First-principles data

Compound & Space group & Case & Functional & Remark & Result \\
\hline
amorphous Ga-Zn-O with Ga:Zn = 2:1 & - & Ga atom (neighbours O at 1.82, 1.83 and 1.94 Å; H at 1.60 Å; nearest metal Zn at 2.79 Å; 1.6 Å from the defect) at an O vacancy holding two H (charge 0; as two H on metals; the missing O was bonded to 2 Ga and 2 Zn; nearest metals Ga at 2.2 Å, Ga at 2.4 Å, Zn at 2.5 Å, Zn at 2.6 Å and Ga at 3.6 Å) & HSE06 ΔSCF on r²SCAN geometries & not checked against measurements; a learned potential made the glass & ΔBE(Ga 2p) relative to the Ga mean in the defect-free film -0.03 eV \\
amorphous phase of In-Ga-Zn-O with 3:2:1 cation stoichiometry & - & Ga atom (with a share of the trapped electrons; neighbours O at 1.90, 1.92 and 1.98 Å; nearest metal In at 2.69 Å; 2.34 Å from the defect) at interstitial H (charge -1; as a hydroxyl; nearest metals Ga at 2.3 Å, In at 2.5 Å, Ga at 2.5 Å, In at 2.6 Å and In at 2.9 Å) & r²SCAN ΔSCF & not checked against measurements; a learned potential made the glass; metals trap two of the electrons, and in HSE06 such forms are almost never as stable as charge +1; includes a lasting rearrangement of the glass; without the cell's charged background, about 0.2 eV higher per unit of positive charge & ΔBE(Ga 2p) relative to the Ga mean in the defect-free film -0.42 eV \\
Si$_3$N$_4$ on polar-face GaN & - & Ga atom (bonded to 1 H at 1.81 Å and 4 N at 1.97 to 2.02 Å; bonded to the added H; 4.0 Å into the GaN from the interface at the N face (000-1) of GaN) at interstitial H (charge -1; 4.7 Å into the GaN from the interface at the N face (000-1) of GaN) in a stack & PBEsol ΔSCF on HSE06 geometries & atoms' shifts narrowly missed their lab check; one small model of the interface & ΔBE (Ga 2p, same atom, with defect minus without) -0.68 eV; initial-state part of the defect-induced Ga 2p BE shift (same atom, with vs. without the defect) -0.65 eV; final-state term of ΔE$_B$(Ga 2p) relative to the same atom in the defect-free model -0.03 eV \\
amorphous phase of In-Ga-Zn-O with 1:3:2 cation stoichiometry & - & Ga atom (neighbours O at 1.85, 1.85, 1.85 and 1.87 Å; nearest metal Zn at 3.10 Å; 3.13 Å from the defect) at interstitial H (charge +1; as a hydroxyl; nearest metals Ga at 2.4 Å, Zn at 2.6 Å, In at 3.0 Å, Ga at 3.1 Å and Zn at 3.3 Å) & LAK ΔSCF on r²SCAN geometries & not checked against measurements; a learned potential made the glass; without the cell's charged background, about 0.2 eV higher per unit of positive charge & ΔBE(Ga 2p) relative to the Ga mean in the defect-free film 0.37 eV \\
amorphous phase of In-Ga-Zn-O with 2:3:1 cation stoichiometry & - & metal with a share of the trapped electrons at an O vacancy holding one H (charge -1; with two electrons trapped on metals) & HSE06 ΔSCF on r²SCAN geometries & not checked against measurements; a learned potential made the glass; without the cell's charged background, about 0.2 eV higher per unit of positive charge; some sites may ionize in a larger cell; some sites aren't minima in HSE06; some sites include a lasting rearrangement of the glass; most sites are probably less stable than at charge +1 & Ga 2p XPS binding-energy shift from the element's average in the defect-free film (mean over 24 Ga-occupied sites) -0.60 eV; Ga 2p BE shift vs. the defect-free film's Ga mean (lowest of 24 Ga sites) -1.07 eV; E$_b$(Ga 2p, highest of 24 Ga sites) − E$_b$(Ga 2p, defect-free film mean) 0.00 eV; In 3d XPS binding-energy shift from the element's average in the defect-free film (mean over 26 In-occupied sites) -0.47 eV; In 3d BE shift vs. the defect-free film's In mean (lowest of 26 In sites) -0.80 eV; E$_b$(In 3d, highest of 26 In sites) − E$_b$(In 3d, defect-free film mean) 0.22 eV \\
amorphous In-Ga-O with In:Ga = 1:5 & - & Ga atom (neighbours O at 1.81, 1.81, 1.83 and 1.91 Å; nearest metal Ga at 2.83 Å), defect-free, quenched sample 6 & r²SCAN ΔSCF & not checked against measurements; a learned potential made the glass & ΔBE(Ga 2p) relative to the Ga mean in the defect-free film -0.12 eV \\
amorphous In-Ga oxide (In:Ga = 2:1) & - & Ga atom (neighbours O at 1.83, 1.87, 1.88 and 1.88 Å; nearest metal In at 3.07 Å; 2.28 Å from the defect) at an O vacancy (charge +2; the missing O was bonded to 2 In and 2 Ga; nearest metals Ga at 2.3 Å, Ga at 2.3 Å, In at 2.4 Å, In at 2.4 Å and In at 3.6 Å) & HSE06 ΔSCF on r²SCAN geometries & not checked against measurements; a learned potential made the glass; without the cell's charged background, about 0.2 eV higher per unit of positive charge & ΔBE(Ga 2p) relative to the Ga mean in the defect-free film 0.55 eV \\
amorphous Ga-Zn-O with Ga:Zn = 5:1 & - & Ga atom (with a share of the trapped electrons; neighbours O at 1.89, 1.93 and 2.00 Å; nearest metal Zn at 2.45 Å; 3.59 Å from the defect) at interstitial H (charge -1; as a hydroxyl; nearest metals Ga at 2.3 Å, Ga at 2.6 Å, Ga at 2.7 Å, Zn at 3.0 Å and Ga at 3.2 Å) & r²SCAN ΔSCF & not checked against measurements; a learned potential made the glass; metals trap two of the electrons; includes a lasting rearrangement of the glass; without the cell's charged background, about 0.2 eV higher per unit of positive charge & ΔBE(Ga 2p) relative to the Ga mean in the defect-free film -0.28 eV \\
amorphous In-Ga-O with In:Ga = 1:2 & - & Ga atom (with a share of the trapped electrons; neighbours O at 1.87, 1.95 and 1.97 Å; nearest metal Ga at 2.42 Å; 1.6 Å from the defect) at an O vacancy (charge 0; the missing O was bonded to 3 Ga; nearest metals Ga at 1.4 Å, Ga at 1.6 Å, Ga at 2.3 Å, In at 3.2 Å and In at 3.7 Å) & r²SCAN ΔSCF & not checked against measurements; a learned potential made the glass; includes a lasting rearrangement of the glass & ΔBE(Ga 2p) relative to the Ga mean in the defect-free film -0.20 eV \\
β-Ga2O3 & C2/m & Co on Ga's site, charge 0, on the Ga site with 6 O at 1.94 to 2.07 Å, atom: Ga with 4 O at 1.84 to 1.88 Å, 3.4 Å from the defect & PBEsol ΔSCF on r²SCAN geometries & such values missed their lab check, which had only other elements; the ground state's spin is unsure & Ga 2p binding energy shift with respect to the corresponding site in the pristine bulk 0.01 eV; Ga 2p core-level binding energy shift relative to the average over Ga sites in the perfect crystal 0.08 eV \\
rutile GeO$_2$ & P4$_2$/mnm & Ga–Sb complex ($\mathrm{Ga_{Ge}}$–$\mathrm{Sb_{Ge}}$), charge 0, atom: Ga with 6 O at 1.90 to 1.97 Å, part of the defect & r²SCAN ΔSCF & such values missed their lab check, which had only other elements & Ga 2p binding energy minus that of gallium substituting for germanium in charge state -1 0.43 eV; initial-state term of ΔE$_B$(Ga 2p) (reference: Ga on the Ge site, defect charge -1) 0.43 eV; final-state screening term in ΔE$_B$(Ga 2p) relative to Ga_Ge(q = -1) 0.00 eV \\
amorphous phase of In-Ga-Zn-O with 1:1:4 cation stoichiometry & - & Ga atom (neighbours O at 1.83, 1.84 and 1.86 Å; H at 1.65 Å; nearest metal Zn at 3.08 Å; 1.65 Å from the defect) at an O vacancy holding one H (charge +1; as H on metal; the missing O was bonded to 1 Ga and 2 Zn; nearest metals Ga at 1.8 Å, Zn at 2.1 Å, Zn at 2.8 Å, Zn at 3.2 Å and Zn at 3.3 Å) & LAK ΔSCF on r²SCAN geometries & not checked against measurements; a learned potential made the glass; without the cell's charged background, about 0.2 eV higher per unit of positive charge & ΔBE(Ga 2p) relative to the Ga mean in the defect-free film 0.63 eV \\
amorphous Ga-Zn oxide (Ga:Zn = 1:2) & - & Ga atom (with a share of the trapped electrons; neighbours O at 1.91, 1.93 and 2.00 Å; nearest metal Zn at 2.47 Å; 1.42 Å from the defect) at an O vacancy (charge 0; the missing O was bonded to 1 Ga and 3 Zn; nearest metals Ga at 1.4 Å, Zn at 2.0 Å, Zn at 2.4 Å, Zn at 2.5 Å and Ga at 3.4 Å) & HSE06 ΔSCF on r²SCAN geometries & not checked against measurements; a learned potential made the glass; includes a lasting rearrangement of the glass & ΔBE(Ga 2p) relative to the Ga mean in the defect-free film -0.73 eV \\
amorphous Ga-Zn-O with Ga:Zn = 1:5 & - & Ga atom (with a share of the trapped electrons; neighbours O at 1.86, 1.87 and 1.88 Å; nearest metal Ga at 2.51 Å; 1.58 Å from the defect) at an O vacancy (charge 0; the missing O was bonded to 2 Ga and 1 Zn; nearest metals Ga at 1.6 Å, Ga at 1.8 Å, Zn at 2.5 Å, Zn at 3.0 Å and Zn at 3.4 Å) & r²SCAN ΔSCF & not checked against measurements; a learned potential made the glass & ΔBE(Ga 2p) relative to the Ga mean in the defect-free film -0.48 eV \\
amorphous InGaZnO4 & - & Ga atom (with a share of the trapped electrons; neighbours O at 1.85, 1.87 and 1.91 Å; nearest metal In at 2.68 Å; 3.06 Å from the defect) at an O vacancy holding one H (charge -1; as H on metal; the missing O was bonded to 1 In, 2 Ga and 1 Zn; nearest metals Zn at 1.9 Å, Ga at 1.9 Å, In at 2.5 Å, Ga at 2.9 Å and Ga at 3.1 Å) & r²SCAN ΔSCF & not checked against measurements; a learned potential made the glass; it may ionize in a larger cell; metals trap two of the electrons, and in HSE06 such forms are almost never as stable as charge +1; includes a lasting rearrangement of the glass; without the cell's charged background, about 0.2 eV higher per unit of positive charge & ΔBE(Ga 2p) relative to the Ga mean in the defect-free film -0.79 eV \\
a-HfO$_2$-coated a-In$_3$GaZn$_2$O$_8$ & - & Ga atom (bonded to 3 O at 1.83 to 1.88 Å and 1 N at 1.87 Å; bonded to the added N; 1.0 Å into the amorphous In3GaZn2O8 from the interface) at N on O's site with added H (charge 0; 0.9 Å into the amorphous In3GaZn2O8 from the interface) in a stack & PBEsol ΔSCF on HSE06 geometries & atoms' shifts narrowly missed their lab check; one small model of the interface & Ga 2p binding energy shift relative to the average inside the defect-free amorphous In$_3$GaZn$_2$O$_8$ -0.10 eV; initial-state term of the Ga 2p XPS chemical shift, measured from the mean peak position within the amorphous In$_3$GaZn$_2$O$_8$ layer of the model without the defect 0.06 eV; final-state contribution to the Ga 2p core-level shift relative to the mean line inside defect-free amorphous In$_3$GaZn$_2$O$_8$ -0.16 eV \\
amorphous phase of In-Ga-Zn-O with 1:3:6 cation stoichiometry & - & metal atom (of those within 4 Å) whose 1s level changes most at interstitial H (charge +1) & HSE06 ΔSCF on r²SCAN geometries & not checked against measurements; a learned potential made the glass; without the cell's charged background, about 0.2 eV higher per unit of positive charge; some sites include a lasting rearrangement of the glass & Ga 2p XPS binding-energy shift from the element's average in the defect-free film (mean over 6 Ga-occupied sites) 0.21 eV; Ga 2p BE shift vs. the defect-free film's Ga mean (lowest of 6 Ga sites) 0.02 eV; E$_b$(Ga 2p, highest of 6 Ga sites) − E$_b$(Ga 2p, defect-free film mean) 0.47 eV \\
amorphous phase of In-Ga-Zn-O with 1:2:1 cation stoichiometry & - & Ga atom (neighbours O at 1.81, 1.83 and 1.86 Å; H at 1.61 Å; nearest metal Ga at 2.82 Å; 1.61 Å from the defect) at an O vacancy holding two H (charge 0; as two H on metals; the missing O was bonded to 2 Ga and 1 Zn; nearest metals Zn at 1.7 Å, Ga at 1.9 Å, Ga at 2.1 Å, Ga at 3.1 Å and Zn at 3.3 Å) & LAK ΔSCF on r²SCAN geometries & not checked against measurements; a learned potential made the glass & ΔBE(Ga 2p) relative to the Ga mean in the defect-free film -0.15 eV \\
amorphous phase of In-Ga-Zn-O with 1:4:1 cation stoichiometry & - & Ga atom (with a share of the trapped electrons; neighbours O at 1.90, 1.91 and 1.97 Å; nearest metal In at 2.93 Å; 3.04 Å from the defect) at interstitial H (charge -1; as a hydroxyl; nearest metals Ga at 2.4 Å, In at 2.7 Å, Ga at 3.0 Å, Ga at 3.3 Å and Ga at 3.4 Å) & LAK ΔSCF on r²SCAN geometries & not checked against measurements; a learned potential made the glass; metals trap two of the electrons, and in HSE06 such forms are almost never as stable as charge +1; includes a lasting rearrangement of the glass; without the cell's charged background, about 0.2 eV higher per unit of positive charge & ΔBE(Ga 2p) relative to the Ga mean in the defect-free film -0.33 eV \\
a-SiO$_2$-coated a-InGaZnO$_4$ & - & Ga atom (bonded to 4 O at 1.82 to 1.90 Å; 3.8 Å from the defect's centre; 2.8 Å into the amorphous InGaZnO4 from the interface) at interstitial O (charge 0; 6.2 Å into the amorphous InGaZnO4 from the interface) in a stack & PBEsol ΔSCF on HSE06 geometries & atoms' shifts narrowly missed their lab check; one small model of the interface; includes a wider rearrangement of the stack; atoms move off their sites & ΔBE (Ga 2p, same atom, with defect minus without) -0.01 eV; initial-state part of the defect-induced Ga 2p BE shift (same atom, with vs. without the defect) -0.01 eV; final-state term of ΔE$_B$(Ga 2p) relative to the same atom in the defect-free model 0.00 eV \\
a-Al$_2$O$_3$-coated a-InGaZn$_4$O$_7$ & - & Ga atom (bonded to 4 O at 1.82 to 1.90 Å; 3.2 Å from the defect's centre; 3.5 Å into the amorphous InGaZn4O7 from the interface) at an O vacancy with added N (charge +2; spin moment 1 μB; 0.6 Å into the amorphous InGaZn4O7 from the interface) in a stack & HSE06 ΔSCF & atoms' shifts narrowly missed their lab check; one small model of the interface; the mean of any spin-split line; includes a wider rearrangement of the stack & Ga 2p binding energy shift relative to the average inside the defect-free amorphous InGaZn$_4$O$_7$ 0.45 eV \\
CuAu-I ordered InGaAs2 & P-4m2 & Os on Ga's site, In and Ga in alternate (001) planes (the real alloy is mostly random), charge +1, atom: Ga with 4 As at 2.47 to 2.54 Å, 4.1 Å from the defect & PBEsol ΔSCF on r²SCAN geometries & such values missed their lab check, which had only other elements; one k-point can split like atoms by about 0.3 eV & ΔE$_B$(Ga 2p) relative to the perfect crystal 0.09 eV \\
zinc-blende GaSb & F-43m & Te on Sb's site, charge +1, atom: Ga with 3 Sb at 2.64 to 2.65 Å and 1 Te at 2.76 Å, 2.8 Å from the defect & r²SCAN ΔSCF & such values missed their lab check, which had only other elements; one k-point can split like atoms by about 0.3 eV & ΔE$_B$(Ga 2p) relative to the perfect crystal 0.47 eV; initial-state component of the gallium 2p XPS chemical shift, referenced to the defect-free host 0.43 eV; final-state relaxation contribution to the Ga 2p BE shift from the perfect-lattice value 0.04 eV \\
amorphous Ga-Zn-O with Ga:Zn = 1:1 & - & Ga atom (neighbours O at 1.81, 1.82 and 1.88 Å; H at 1.66 Å; nearest metal Zn at 2.93 Å; 1.66 Å from the defect) at an O vacancy holding two H (charge +2; as one H on metal and a hydroxyl; the missing O was bonded to 2 Ga and 1 Zn; nearest metals Zn at 1.7 Å, Ga at 1.8 Å, Ga at 3.0 Å, Ga at 3.1 Å and Ga at 3.6 Å) & r²SCAN ΔSCF & not checked against measurements; a learned potential made the glass; includes a lasting rearrangement of the glass; without the cell's charged background, about 0.2 eV higher per unit of positive charge & ΔBE(Ga 2p) relative to the Ga mean in the defect-free film 0.45 eV \\
amorphous In-Ga-O with In:Ga = 1:1 & - & Ga atom (neighbours O at 1.82, 1.91, 1.94 and 2.03 Å; H at 1.62 Å; nearest metal Ga at 2.99 Å; 1.62 Å from the defect) at interstitial H (charge -1; as H on metal; nearest metals Ga at 1.6 Å, In at 2.0 Å, Ga at 2.7 Å, In at 2.7 Å and Ga at 3.3 Å) & HSE06 ΔSCF on r²SCAN geometries & not checked against measurements; a learned potential made the glass; usually not the lowest form at this charge; without the cell's charged background, about 0.2 eV higher per unit of positive charge & ΔBE(Ga 2p) relative to the Ga mean in the defect-free film -0.35 eV \\
zinc blende GaP & - & Cd–O complex ($\mathrm{Cd_{Ga}}$–$\mathrm{O_{P}}$), charge -2, atom: Ga with 3 P at 2.42 to 2.53 Å, 1 Cd at 2.79 Å and 1 O at 2.90 Å, 2.8 Å from the defect & HSE06 ΔSCF on r²SCAN geometries & such values missed their lab check, which had only other elements; one k-point can split like atoms by about 0.3 eV & ΔE$_B$(Ga 2p) relative to the perfect crystal -1.51 eV \\
amorphous Al2O3 on amorphous In3GaZn2O8 & - & Ga atom (bonded to 4 O at 1.85 to 1.92 Å; 2.8 Å from the defect's centre; 1.2 Å into the amorphous In3GaZn2O8 from the interface) at an O vacancy with added H (charge +1; 0.8 Å into the amorphous In3GaZn2O8 from the interface) in a stack & r²SCAN ΔSCF on HSE06 geometries & atoms' shifts narrowly missed their lab check; one small model of the interface & ΔBE (Ga 2p, same atom, with defect minus without) 0.43 eV \\
wurtzite GaN & P6$_3$mc & Li–P complex ($\mathrm{Li_{Ga}}$–$\mathrm{P_{N}}$), charge -2, atom: Ga with 3 N at 1.96 Å and 1 P at 2.19 Å, 2.2 Å from the defect & r²SCAN ΔSCF & such values missed their lab check, which had only other elements & ΔE$_B$(Ga 2p) relative to the perfect crystal -1.02 eV; initial-state component of the gallium 2p XPS chemical shift, referenced to the defect-free host -0.78 eV; final-state relaxation contribution to the Ga 2p BE shift from the perfect-lattice value -0.24 eV \\
commensurately strained Al$_{0.25}$Ga$_{0.75}$N on (0001) GaN & - & Ga atom (bonded to 3 N at 1.97 to 2.10 Å and 1 Ga at 2.67 Å; 1.8 Å from the defect's centre; 3.9 Å into the GaN from the interface at the N face (000-1) of GaN) at an N vacancy (charge -1; 3.6 Å into the GaN from the interface at the N face (000-1) of GaN) in a stack & r²SCAN ΔSCF on HSE06 geometries & atoms' shifts narrowly missed their lab check; one small model of the interface; the alloy is an ordered stand-in & ΔBE (Ga 2p, same atom, with defect minus without) -0.82 eV \\
rutile TiO$_2$ & - & Ga–Ga complex ($\mathrm{Ga_{Ti}}$–$\mathrm{Ga_{Ti}}$), charge -2, atom: Ga with 6 O at 1.95 to 1.99 Å, part of the defect & HSE06 ΔSCF on r²SCAN geometries & such values missed their lab check, which had only other elements & Ga 2p binding energy minus that of gallium substituting for titanium in charge state -1 -0.06 eV \\
Si3N4 on the polar faces of Al0.25Ga0.75N & - & Ga atom (bonded to 4 N at 1.94 to 1.96 Å; 4.3 Å from the defect's centre; 5.9 Å into the Al0.25Ga0.75N from the interface at the metal face (0001) of Al0.25Ga0.75N) at interstitial H (charge +1; 3.9 Å into the Al0.25Ga0.75N from the interface at the metal face (0001) of Al0.25Ga0.75N) in a stack & r²SCAN ΔSCF on HSE06 geometries & atoms' shifts narrowly missed their lab check; one small model of the interface & ΔBE (Ga 2p, same atom, with defect minus without) 0.27 eV \\
amorphous Al2O3 on amorphous InGaZnO4 & - & Ga atom (bonded to 6 O at 1.88 to 2.11 Å; bonded to the added O; 5.4 Å into the amorphous InGaZnO4 from the interface) at interstitial O (charge -2; 6.4 Å into the amorphous InGaZnO4 from the interface) in a stack & r²SCAN ΔSCF on HSE06 geometries & atoms' shifts narrowly missed their lab check; one small model of the interface; includes a wider rearrangement of the stack & ΔBE (Ga 2p, same atom, with defect minus without) -0.80 eV \\